First-principles data

When an isolated slab with 8 metal-atom layers built from bulk P21/c Hf0.5Zr0.5O2 in the (110) orientation (alternating Hf and Zr planes, 3 NH3 adsorbed per 38 Å² cell on each surface) is calculated with r²SCAN+rVV10 (remark: not checked against measurements; some molecules are loosely bound and turn easily; sensitive to the arrangement of H), the mean net atomic charge from Bader analysis for oxygen bonded to 3 cations at the surface with the higher vacuum energy level is -1.32 e, the mean bond length of OH with 1 nearest-neighbour cation at the face of higher vacuum energy is 2.06 Å and the average net Bader charge of OH with 1 cation neighbor at the higher-vacuum-level surface is -0.72 e.